DFT (r2SCAN) predicts that Y grain-boundary diffusion in the (101̄1)[12̄10] symmetric tilt GB of HCP Ru (remark: this method missed its lab check) has a solute segregation energy from the preferred site in bulk ruthenium (negative for binding) of -0.77 eV.